[HSE06 on r2SCAN+rVV10 geometries] 4-layer stack of H-MoTe2 in AbA CaC BcB CbC stacking, stacking sequence read from the bottom up, capital letters denote anions (remark: not checked against measurements): calculated band gap = 1.3 eV
[LAK on r2SCAN geometries] amorphous InGaZnO_x (In/Ga/Zn molar ratio 4/2/3), O atom (bonded to 3 In at 2.09 to 2.12 Å), defect-free, melt-quenched sample 1 (remark: such values missed their lab check; a learned potential made the glass; the sign means little, as η is near 1): quadrupole coupling C_Q of ¹⁷O = -3.83 MHz
[r2SCAN+rVV10] bare WC(0001), ending in W, etch step SF6(g) → 3 F (each on 1 W) + SF3 (near the surface, with no covalent bond to it), where the SF3 is held as a cation (SF6 breaking its S-F bond), surface area of 0.88 nm² per cell: zero-point correction to the activation barrier (from the adsorbed state) = -0.10 eV, zero-point correction to the transition-state energy (relative to the separated reactants) = -0.09 eV, zero-point correction to the adsorption energy before reaction = 0 eV, zero-point correction to the reaction energy (from the separated reactants to the product) = -0.16 eV
[PBEsol on r2SCAN+rVV10 geometries] polar o-phase (Pca21) ZrO2 (111) film with 8 layers of metal ions and vacuum on both sides, c as the polar axis, uptake of 4 H2O per surface plus transfer of 1 H⁺ from the positive to the negative surface, cell area 46 Å² (remark: not checked against measurements): surface energy (mean of both faces, relative to the crystal and free H2O at 0 K) = -0.4 J/m², energy relative to the bulk monoclinic (P21/c) phase and free H2O at 0 K = -19.0 meV per cation, energy of the crystal that it was cut from relative to the bulk monoclinic (P21/c) phase = 52.3 meV per cation, energy change from the bare film (per cell, taking up H2O, negative if favorable) = -10.150 eV
[HSE06] Re_Mo defect in freestanding single-layer 2H-MoS2 at +2% biaxial strain (remark: depends on the cell's size; a hybrid suits the metal reservoir poorly; a lower bound, as the guest's own compounds aren't counted; not checked against measurements): formation energy when neutral (Mo-rich, with Re from hcp Re) = 1.76 eV, formation energy when neutral (S-rich, with Re from hcp Re) = -1.12 eV
[HSE06 on r2SCAN geometries] amorphous InGaZnO4 (cooled at 3 K/ps), In atom (bonded to 5 O at 2.05 to 2.26 Å), defect-free, quenched sample 3 (remark: such values missed their lab check, which had only other elements; a learned potential made the glass): quadrupole coupling C_Q of ¹¹⁵In = 164 MHz
[RPBE//rev-vdW-DF2] Ti(CH3)2Cl2* dissociation to Ti(CH3)Cl2* + CH3* on Al3Ti(110)-Al (remark: this method puts whole depositions too far uphill): reaction energy (each species adsorbed separately) = 0.08 eV
[B2GP-PLYP-D3(BJ)//ωB97X-D3(BJ)] gaseous SbOBr3, name: tribromooxoantimony (remark: not checked against measurements): vertical ionization energy = 10.50 eV, adiabatic ionization energy = 9.87 eV, vertical electron affinity = 2.08 eV, adiabatic electron affinity = 3.18 eV, anion vertical detachment energy = 3.90 eV
[transition-state theory on optB88-vdW//r2SCAN+rVV10] Cu2O(100) model of the Cu native oxide, with 5.6 bridging OH sites per nm², reaction RuCp2 → C10H9Ru* + H* (by C-H scission, and then H2O leaves to the gas, taking the surface's OH with it; RuCp2 = bis(cyclopentadienyl)ruthenium), cell footprint 1.43 nm², gas pressure set to 10 Pa (remark: r2SCAN+rVV10 missed its lab check on sticking probabilities; a lower path may exist; an upper limit): log10 of the net rate per site in s⁻¹, ignoring competing reactions (150 °C) = -7.3, log10 of the net rate per site in s⁻¹, ignoring competing reactions (250 °C) = -5.9, log10 of the net rate per site in s⁻¹, ignoring competing reactions (350 °C) = -4.9, log10 of the net rate per site in s⁻¹, ignoring competing reactions (450 °C) = -4.1
[HSE06] HfCu2P2 (P-3m1), r2SCAN structure: product ρλ of resistivity and mean free path (constant mean free path, along a) = 66.9 ×10⁻¹⁶ Ω m², product ρλ of resistivity and mean free path (constant mean free path, along c) = 44.8 ×10⁻¹⁶ Ω m², product ρλ of resistivity and mean free path (constant mean free path, from the conductivity's mean over directions) = 57.4 ×10⁻¹⁶ Ω m²
[r2SCAN+rVV10] otherwise H-passivated 4H-SiC(0001) surface with bilayer-high steps, reaction SiF4(g) → SiF3* + F* (dissociative adsorption) at two neighbouring atoms of a step's edge (bare C and bare C), A = 2.62 nm² per surface cell: length of the new Si-C bond in the product = 1.87 Å, length of the new F-C bond in the product = 1.45 Å
[optB88-vdW on rev-vdW-DF2 geometries] clean Cu(100), ordered monolayer of the thiol C12H23F3S (R-SH → RS* + ½ H2, R = 12,12,12-trifluorododecyl), Γ = 4.51 molecules nm⁻², 2/cell (remark: not checked against measurements; noisy by about 0.05 eV): work function of the uncoated surface = 4.85 eV
[transition-state theory with Eckart tunneling on PW6B95-D3(BJ)//ωB97X-D3(BJ)] BCl3 + (CH3)2NNH2 → BCl2NHN(CH3)2 + HCl (gas-phase protonolysis) (remark: the same calculation in ωB97M-V missed its lab check on rates): log10 of the rate constant in cm³ molecule⁻¹ s⁻¹ (100 °C, high-pressure limit) = -17.1, log10 of the rate constant in cm³ molecule⁻¹ s⁻¹ (200 °C, high-pressure limit) = -16.6, log10 of the rate constant in cm³ molecule⁻¹ s⁻¹ (300 °C, high-pressure limit) = -16.3, log10 of the rate constant in cm³ molecule⁻¹ s⁻¹ (400 °C, high-pressure limit) = -16.0
[rev-vdW-DF2] solid Al2(NEt2)2(tBu)Cl3, hypothetical molecular crystal isostructural with its gallium counterpart, space group P21/c, 4 formula units per primitive cell (remark: this method missed its lab check on differences between like compounds; this functional's sublimation energies depend on the pseudopotentials): static sublimation energy (no vibrations) = 128.5 kJ/mol, sublimation enthalpy at 298 K (estimated as the static energy minus 2RT) = 123.6 kJ/mol, energy to separate the crystal into unrelaxed molecules = 130.6 kJ/mol, energy change of a free molecule on relaxing from its shape in the crystal = -2.1 kJ/mol
[r2SCAN] wurtzite AlN with B on 4.17% of the cation sites, (0001) film at -2% biaxial strain, one quasi-random Al46B2N48 cell, single domain (remark: not checked against measurements): piezoelectric constant e33 = 1.05 C/m², piezoelectric constant e31 = -0.67 C/m², piezoelectric constant e15 = -0.41 C/m², piezoelectric constant e31,f of a clamped film = -0.93 C/m²
[PBEsol] hydroxylated α-Al2O3(0001) surface with 15.3 bridging OH groups per nm², band of the antisymmetric Si-C stretch of CH3 bonded to Si (mixed with the rock of CH3 bonded to Si; 2 modes per cell) at the reacting site after the step O-H* + SiMe3(NMe2) → O-SiMe3* + HNMe2, in-plane cell area of 1.4 nm² (remark: not checked against measurements; the product may have lower forms): infrared intensity (per cell, field normal to the surface) = 2.1 km/mol